## MgSiPAs in R3m, -1.5% biaxial strain in the (0001) plane
PBEsol results
length of lattice vector a: 3.836 Å
cell parameter along the c axis: 20.45 Å
density: 3.026 g/cm³
avg. NN distance rNN: 2.339 Å
minimum first-shell distance around P: 2.381 Å
maximum distance from P to its first-shell neighbors: 2.578 Å

## MoHfO5 in C2/m, -1.6% uniaxial strain along [100]
PBEsol results
length of lattice vector a: 7.586 Å
avg. NN distance rNN: 1.866 Å